First-principles data

Task: estimate the r²SCAN on r²SCAN+rVV10 geometries result for 2H-phase MoSe2 (P63/mmc) with 1% Sb-for-Se substitution (dopant concentration 3.2×10²⁰ cm⁻³) (neutral dopants periodically arranged in the layered bulk, cell fixed to the undoped r2SCAN+rVV10 one, spin-orbit interaction omitted) (remark: not checked against measurements).
Answer: rigid-band Fermi energy measured downward from the valence band edge of the dopant-free host at matched hole density 0.180 eV and DOS at the Fermi level in the rigid-band approximation (undoped host, same hole density) 2.7e+21 per eV per cm³

Q: What does transition-state theory with Eckart tunneling on ωB97M-V//ωB97X-D3(BJ) give for the gas-phase ligand exchange RhCl3 + Si(CH3)3(N(CH3)2) → Rh(N(CH3)2)Cl2 + SiCl(CH3)3 (remark: not checked against measurements; in ωB97M-V at 300 °C it's limited by collisions, so only an upper bound; a ground state's spin is unsure; needs a change of spin, so may be far slower; overstated, as the saddle lies below the reactants)?
A: The singlet-channel log₁₀[k∞(100 °C)/(cm³ molecule⁻¹ s⁻¹)] is -9.6, the singlet-channel log₁₀[k∞(200 °C)/(cm³ molecule⁻¹ s⁻¹)] is -9.5, the singlet-channel log₁₀[k∞(300 °C)/(cm³ molecule⁻¹ s⁻¹)] is -9.6 and the singlet-channel log₁₀[k∞(400 °C)/(cm³ molecule⁻¹ s⁻¹)] is -10.1.

Q: What does HSE give for hydrogen interstitial (H_i) in a-In-Ga-Sn-O with In:Ga:Sn = 4:1:1 (remark: a learned potential made the glass; the activation energy is too high, to judge by measurements on In-Ga-Zn oxides)?
A: The standard deviation among samples of the long-range migration barrier measured from the deepest site, charge +1 is 0.13 eV.

Q: What does harmonic transition-state theory on rev-vdW-DF2 give for scission of surface-bound Zn(C2H5)Cl into surface-bound ZnCl and C2H5 on Ir(111) (remark: this method missed its lab check on barriers; a bond is so stretched that an adsorbate may be little more than its pieces)?
A: The log10 k_fwd (s⁻¹) at 200 °C is 8.2, the log10 k_fwd (s⁻¹) at 300 °C is 8.7 and the log10 k_fwd (s⁻¹) at 400 °C is 9.1.